First-principles data

Crystal, Space group, Method, Remark, Alloy formation enthalpy from the Fdd2 parent compounds GeSe2 and SnSe2 [meV per atom]
SnGeSe4, P1, HSE06, doubtful: it includes the strain energy of another functional's geometry, 5.812